Calculated properties

DFT (PBEsol) run on cubic carbon (space group Fd-3m), Mg substitutional, neutral, 2 unpaired electrons (remark: rough, as its spin state depends on the k-points) finished: nearest-neighbor Mg–C distance = 1.83 Å, 2nd to 4th shortest Mg–C interatomic distance = 1.86 Å
PBEsol ΔSCF on HSE06+D3(BJ) geometries run on amorphous SiO2/monolayer MoS2 stack, Si atom (bonded to 4 O at 1.55 to 1.66 Å; 1.6 Å from the defect's centre; 2.4 Å into the amorphous SiO2 from the interface) at an O dangling bond (backed by one Si) (charge -1; 1.5 Å into the amorphous SiO2 from the interface) in a stack (remark: atoms' shifts narrowly missed their lab check; one small model of the interface; the frozen core made Si's shifts 12% too large in test molecules) finished: ΔBE (Si 2p, same atom, with defect minus without) = -2.13 eV, Si 2p initial-state shift referenced to the same atom without the defect = -2.03 eV, core-hole screening contribution to the Si 2p shift with respect to the same atom in the absence of the defect = -0.10 eV
rev-vdW-DF2 run on elementary step CH2CH* → C2H2* + H* at the Co/Si-terminated (110) surface of CoSi2 (remark: this method missed its lab check) finished: Ea from the adsorbed reactant = 0.73 eV
HSE06 on r²SCAN geometries run on amorphous GaZnO_x (Ga/Zn = 1/5), Zn atom (neighbours O at 1.89, 1.94, 1.97 and 2.22 Å; nearest metal Zn at 2.92 Å; 6.52 Å from the defect) at an O vacancy holding one H (charge 0; as H on metal; the missing O was bonded to 2 Ga and 1 Zn; nearest metals Ga at 1.7 Å, Zn at 2.0 Å, Ga at 2.9 Å, Zn at 3.0 Å and Zn at 3.3 Å) (remark: a learned potential made the glass; it may ionize in a larger cell; this form is never the stable one in HSE06) finished: s-orbital spin population in the atom's PAW sphere = 0.004 electrons, p contribution to the atom's net spin in its projector augmented-wave (PAW) sphere = 0.002 electrons, l = 2 spin population in the atom's PAW augmentation sphere = 0.001 electrons
rev-vdW-DF2 run on hydroxylated alpha-Al2O3 (0001) carrying 15.3 × 10¹⁴ bridging OH/cm², band of the bend of OH bonded to two Al (the lower in wavenumber of 2 such; 2 modes per cell) at the reacting site before the step O-H* + RuCp2 → O-Ru(C5H5)* + CpH, 1.4 nm² cell (remark: such values missed their lab check in r2SCAN+rVV10; less sure, as it couples to atoms that were held) finished: mean harmonic wavenumber weighted by IR intensity = 773 1/cm
r²SCAN+rVV10 run on (0001)-oriented wurtzite Al0.86Sc0.14N between short-circuited (110)-oriented MoSi2 electrodes, 8 cation planes thick, ordered alloy with zigzag chains of the rarer cation, tetragonal MoSi2 strained to fit the film, abrupt single-domain model, at the interface that the polarization points toward (remark: not checked against measurements; the electrode is strained by up to 7.5%; an electrode reconstructed) finished: areal density of Sc(film)–Si(electrode) contacts = 3.3 per nm², smallest interatomic separation between film-side Sc and electrode-side Si = 2.72 Å, mean interfacial bond length between film Sc and electrode Si = 2.79 Å, areal density of Sc(film)–Mo(electrode) contacts = 3.3 per nm², smallest interatomic separation between film-side Sc and electrode-side Mo = 3.30 Å, mean interfacial bond length between film Sc and electrode Mo = 3.49 Å
a collision-limit estimate on r²SCAN-D4//PBE0-D3(BJ) run on gas-phase reaction [InMe2F]2 → 2 InMe2F (remark: not checked against measurements) finished: log10 of the upper limit to the high-pressure-limit rate constant (s⁻¹) at 200 °C = -2.6, log10 of the upper limit to the high-pressure-limit rate constant (s⁻¹) at 300 °C = 1.2
transition-state theory with Eckart tunneling on PBE0-D3(BJ)//ωB97X-D3(BJ) run on metathesis reaction W(CH3)6 + Zn(C2H5)2 → W(C2H5)(CH3)5 + Zn(C2H5)(CH3) in the gas phase (remark: not checked against measurements; overstated, as the saddle lies below the reactants) finished: log10(k∞/cm³ molecule⁻¹ s⁻¹) at 100 °C = -20.2, log10(k∞/cm³ molecule⁻¹ s⁻¹) at 200 °C = -19.6, log10(k∞/cm³ molecule⁻¹ s⁻¹) at 300 °C = -19.2, log10(k∞/cm³ molecule⁻¹ s⁻¹) at 400 °C = -18.9
binary-encounter-Bethe (BEB) theory on G0W0 levels//ωB97X-D3(BJ) run on gaseous TiH4, name: titanium tetrahydride (remark: not checked against measurements) finished: total electron-impact ionization cross section at 100 eV = 5.66 Å², total electron-impact ionization cross section at 200 eV = 4.44 Å², total electron-impact ionization cross section at 500 eV = 2.60 Å², total electron-impact ionization cross section at 1000 eV = 1.58 Å²
HSE06+rVV10 on r²SCAN+rVV10 geometries run on single Sc atom on freestanding pristine monolayer InSe (remark: not checked against measurements) finished: through-sheet diffusion barrier from where the atom lands = 0.89 eV
DFT (r2SCAN) run on fluorite calcium difluoride, substitutional O impurity at the F site paired with a substitutional Na impurity at the Ca site, charge +2, atom: O with 3 F at 1.43 to 1.77 Å and 1 Na at 2.27 Å, part of the defect (remark: HSE06 may give another structure) finished: net Bader charge on O in the ground state = 0.22 e
ωB97M-V/SMD//B3LYP-D4 run on fifth transition state in the aqueous cleavage of the Si-N bond of SiF3-N(SiH3)2 (a cluster model of silicon nitride) by H3PO4, 2 further explicit waters, etchant at 1 mol/L, associative path; at this point: H transfer finished: Wiberg index of the scissile Si–N bond to the leaving group = 0.42, net atomic charge of the silicon centre from intrinsic atomic orbitals = 1.92 e, leaving-nitrogen IAO charge = -1.09 e
LAK on r²SCAN geometries run on amorphous InZnO_x (In/Zn = 1/3), O atom (bonded to 2 In and 2 Zn; 2.99 Å from the defect) at interstitial H (charge +1; as a hydroxyl; nearest metals Zn at 2.4 Å, Zn at 2.4 Å, Zn at 2.6 Å, Zn at 2.6 Å and In at 2.6 Å) (remark: such values missed their lab check; a learned potential made the glass) finished: C_Q(¹⁷O) = 2.55 MHz
LAK on r²SCAN geometries run on amorphous InZnO_x (In/Zn = 1/2), Zn atom (bonded to 5 O; 3.68 Å from the defect) at an O vacancy with one H 2.9 Å away (charge -1; as H on metal; the missing O was bonded to 1 In and 3 Zn; the metals nearest to the vacant site are Zn at 1.5 Å, Zn at 1.6 Å, Zn at 1.9 Å, In at 2.7 Å and In at 2.9 Å) (remark: such values missed their lab check; a learned potential made the glass; metals trap two of the electrons, and in HSE06 such forms are almost never as stable as charge +1) finished: ⁶⁷Zn quadrupolar coupling constant C_Q = 17.5 MHz
r²SCAN + transition-state theory with a kT/h prefactor run on SiO2 on Si0.75Ge0.25(110) pseudomorphic to Si, Si dangling bond (backed by three Si, a centre of the Pb family) near the interface, 0.9 Å into the Si0.75Ge0.25 from interface 1, total charge +1, reaction: Si-H → bare Si + H in a nearby bond (remark: one path at one site in one model; the same calculation in HSE06 missed its lab check) finished: log10 of the backward rate constant in s⁻¹, including ZPE correction, at 125 °C = 5.0, log10 of the backward rate constant in s⁻¹, including ZPE correction, at 400 °C = 8.5
r²SCAN on r²SCAN+rVV10 geometries run on pristine tungsten (110) substrate, N atom (bonded to 2 C and Hf) of intact adsorbed Hf(NEtMe)4, coverage 0.67 per nm² (remark: the hole is probably overscreened in this small cell; a charge-transfer final state, so the main line may lie higher) finished: Bader charge on N in the core-hole state, including the charge of the hole = -1.19 e, extra electrons in the adsorbate's Bader volumes with the core hole relative to the ground state (overestimate of charge transfer) = 0.67
PBEsol ΔSCF on r²SCAN+rVV10 geometries run on hydroxylated (0001) slab of hexagonal La2O3 (OH coverage: 10.0 nm⁻²), surface O atom (bonded to H and 2 La, and to Ta of the adsorbate; donating an H bond to O; level with the adsorbate-free surface's top heavy atom) beside the adsorbed product of the step O-H* + Ta(NtBu)(NEt2)3 → O-Ta(NtBu)(NEt2)2* + HNEt2, coverage 0.83 per nm² (remark: its lab check passed, but had no case like this; one of several forms of this termination; the surface is metastable, as it has a lower form; the product may have lower forms; a little less sure, as it converged slowly) finished: O 1s binding energy (referenced to the vacuum level of the adsorbate-free surface, calibrated to one measured line) = 534.54 eV
LAK on r²SCAN geometries run on a-InGaZnO (In:Ga:Zn = 1:3:2), O atom (bonded to 2 In and 1 Ga; 2.75 Å from the defect) at an O vacancy (charge 0; the missing O was bonded to 1 In and 2 Ga; nearest metals Ga at 1.8 Å, In at 1.8 Å, Ga at 2.8 Å, Ga at 3.3 Å and Zn at 3.3 Å) (remark: such values missed their lab check; a learned potential made the glass) finished: C_Q(¹⁷O) = 5.29 MHz
DFT (PBEsol) run on monoclinic (P21/c) Hf0.5Zr0.5O2 with Be on 3.12% of the cation sites and compensating vacancies on 1.56% of the O sites, clamped to the polar phase's (111) plane at 0% biaxial strain, in its own lowest orientation, one quasi-random Zr16Hf15BeO63 cell (remark: not checked against measurements; the monoclinic phase is strongly distorted) finished: energy difference from the polar Pca2_1 film, E − E_film(Pca2_1) = 29.6 meV per formula unit
HISS run on V_O with NH added, near the amorphous La2O3/amorphous SiO2 interface, 1.8 Å into the amorphous La2O3 from interface 1 (remark: one site in one model; a metastable level in HSE06; the passivant doesn't stay bonded at the defect; includes a wider rearrangement of the stack; an unsure charge correction; the same calculation in HSE06 missed its lab check) finished: +6/+5 CTL referenced to the VBM of amorphous La2O3 = 2.38 eV, +5/+4 CTL referenced to the VBM of amorphous La2O3 = 2.19 eV, +4/+3 CTL referenced to the VBM of amorphous La2O3 = 2.84 eV, +3/+2 CTL referenced to the VBM of amorphous La2O3 = 2.93 eV, +2/+1 CTL referenced to the VBM of amorphous La2O3 = 3.64 eV
r²SCAN+rVV10 run on rhombohedral bismuth triselenide, substitutional B impurity at the Bi site finished: Q_Bader(B), q = 0 = 0.91 e
PBEsol on r²SCAN+rVV10 geometries run on unsupported 6-cation-layer (100) slab cleaved from ferroelectric o-Hf0.5Zr0.5O2 (Pca21), polar axis c, Hf and Zr in alternate planes, 1×2 cell, bare, doped with 2 Dy for Hf and 1 O vacancy per 51 Å² cell, dopants in the second cation layer at the face with the lower vacuum level before doping (remark: the same calculation in r2SCAN+rVV10 missed its lab check; the doped film is only metastable; the doped film is only metastable with the dopants in the middle; includes a rearrangement of a face with the dopants in the middle) finished: Dy segregation energy relative to the film center, negative when favorable = -0.064 eV per Dy
r²SCAN ΔSCF on r²SCAN+rVV10 geometries run on H-terminated Si(100)-(2×1) (one H per dimer atom), surface Si atom (bonded to 3 Si, and to C of the adsorbate; level with the adsorbate-free surface's top heavy atom) beside the adsorbed product of the step Si-H* + CoCp2 → Si-C5H5* + CoH(C5H5), coverage 0.85 per nm² (remark: the product may have lower forms) finished: Si 2p3/2 binding energy (referenced to the vacuum level of the adsorbate-free surface, calibrated to one measured line) = 104.25 eV, Si 2p3/2 binding energy shift relative to the substrate peak = 0.40 eV, Si 2p3/2 core-level shift excluding final-state screening, relative to the same line of the substrate = 0.25 eV, final-state contribution to the Si 2p3/2 core-level shift relative to the substrate peak = 0.15 eV
RPBE//rev-vdW-DF2 run on CoCl2* dissociation to CoCl* + Cl* on the Co/Si termination of CoSi(100), Cl-precovered at 8.5 nm⁻², 1.17 nm² cell (remark: the surface itself rearranges; the layer rearranges into a higher form than its reference, and a lower one may exist; an adsorbed state may be short-lived; the barrier may be too high, as the path starts above the reactants' lowest state; only an estimate, as no saddle converged; the reactant is unbound in this method, so this means little) finished: Ea from the adsorbed reactant = 1.32 eV
HSE06 ΔSCF on r²SCAN geometries run on amorphous GaZnO_x (Ga/Zn = 1/2), Zn atom (with a share of the trapped electrons; neighbours O at 2.05, 2.07 and 2.12 Å; nearest metal Zn at 2.38 Å; 1.41 Å from the defect) at an O vacancy with one H 4.0 Å away (charge -1; as H on metal; the missing O was bonded to 1 Ga and 2 Zn; the metals nearest to the vacant site are Zn at 1.4 Å, Zn at 1.7 Å, Ga at 2.1 Å, Ga at 3.1 Å and Zn at 3.2 Å) (remark: not checked against measurements; a learned potential made the glass; metals trap two of the electrons, and in HSE06 such forms are almost never as stable as charge +1; without the cell's charged background, about 0.2 eV higher per unit of positive charge) finished: zinc 2p core-level binding energy minus its mean value in the film without defects = -0.15 eV
rev-vdW-DF2 run on the reaction SiCl3CH3* → CH3* + SiCl3* on Ni/Si-terminated NiSi(010) (axes b < a < c) (remark: not checked against measurements) finished: reaction energy for separately adsorbed reactants and products = -0.90 eV
r²SCAN+rVV10 run on CdI2-type hafnium(IV) sulfide, substitutional vanadium impurity at the Hf site finished: nearest-neighbor V-S distance (charge state +1) = 2.25 Å, vanadium displacement from the lattice site in the +1 charge state = 0.31 Å, nearest-neighbor V-S distance (charge state 0) = 2.30 Å, vanadium displacement from the lattice site in the 0 charge state = 0.13 Å, nearest-neighbor V-S distance (charge state -1) = 2.46 Å, vanadium displacement from the lattice site in the -1 charge state = 0.01 Å
DFT (r2SCAN) run on B-containing symmetric tilt CSL boundary Σ13 (320)[001] in fcc-Cu, 1.45 solute atoms per nm² (remark: this method missed its lab check) finished: segregation energy at the most favorable segregation site, referenced to the lowest-energy bulk Cu site (negative means segregation is favorable) = -1.58 eV
DFT (r2SCAN) run on beta-gallia, substitutional As impurity at the Ga site, on the Ga site with 4 O neighbours at a mean 1.84 Å, net spin 0 μB at charge +2 and 1 μB at charge +1 (remark: one charge is never the lowest (negative U); such values missed their lab check) finished: Franck–Condon shift dFC in charge state +2, from the geometry of charge state +1 = 1.92 eV, SHR in charge state +2, from the geometry of charge state +1 = 41, effective vibrational energy ħΩ of the charge +2 state along the +2/+1 configuration coordinate = 44 meV, effective vibrational energy ħΩ of the charge +1 state along the +2/+1 configuration coordinate = 41 meV
B3LYP-D4/C-PCM run on third transition state for Zr–O bond cleavage in Zr(OH)F2-OZr(OH)3 (ZrO2 cluster model) by HF in water, 3 further explicit waters, etchant at 1 mol/L, a path on which the metal first binds the new group; at this point: Zr-O breaks finished: r(Zr–O_leaving) = 3.220 Å, magnitude of the unstable-mode frequency = 59 1/cm
HISS run on N on O's site near the interface of amorphous Al2O3 on amorphous InGa3Zn2O8, 2.5 Å into the amorphous InGa3Zn2O8 from interface 1, at a site bonded to 2 Ga + 2 Zn (remark: one site in one model; a metastable level in HSE06; includes a wider rearrangement of the stack; the same calculation in HSE06 missed its lab check) finished: +1/0 CTL referenced to the VBM of amorphous InGa3Zn2O8 = 2.39 eV
r²SCAN+rVV10//rev-vdW-DF2 run on reaction Ta(N(CH3)2)5(g) + 31/9 [Al(CH3)2Cl]2(g) + 2 H2(g) → Al3Ta(s) + 4/9 Al(CH3)3(g) + 31/9 Al(CH3)Cl2(g) + 5 CH3NCH2(g) + 9 CH4(g) (remark: this method missed its lab check, putting depositions too far uphill) finished: E_elec(products) − E_elec(reactants) = 5.39 eV, ΔrG at 200 °C, pi = 1 bar for every gas = -2.74 eV, ΔrG at 300 °C, pi = 1 bar for every gas = -4.35 eV, ΔrG at 400 °C, pi = 1 bar for every gas = -5.92 eV